According to rev-vdW-DF2, cleavage of bromine from surface-bound AlH(CH$_3$)$_2$Br, with AlH(CH$_3$)$_2$ and Br both staying adsorbed, on Al$_3$Ti(110) terminated by aluminum has a Al-Br distance in the transition state (breaking bond) of 3.32 Å, a magnitude of the transition state's imaginary frequency (rigid slab) of 72 cm-1, a net Bader charge on the adsorbate in the transition state of -1.44 e and a zero-point correction to the forward barrier of -0.03 eV.
According to rev-vdW-DF2, *AlBr → *Al + *Br on the mixed Al/Sc-terminated Al$_3$Sc(111) surface has a Al-Br distance in the transition state (breaking bond) of 3.08 Å, a magnitude of the transition state's imaginary frequency (rigid slab) of 40 cm-1, a net Bader charge on the adsorbate in the transition state of -0.45 e and a zero-point correction to the forward barrier of -0.02 eV.
According to rev-vdW-DF2, the reaction Al(CH3)Br2* → Al(CH3)Br* + Br* on Mo(111) has a Al-Br distance in the transition state (breaking bond) of 3.77 Å, a magnitude of the transition state's imaginary frequency (rigid slab) of 43 cm-1, a net Bader charge on the adsorbate in the transition state of -0.52 e and a zero-point correction to the forward barrier of 0.00 eV.
At the rev-vdW-DF2 level, the reaction Al(CH$_3$)BrCl(a) → Al(CH$_3$)Cl(a) + Br(a) on Al-terminated γ-TiAl(110) shows a Al-Br distance in the transition state (breaking bond) of 3.18 Å, a magnitude of the transition state's imaginary frequency (rigid slab) of 40 cm-1, a net Bader charge on the adsorbate in the transition state of -1.24 e and a zero-point correction to the forward barrier of -0.01 eV.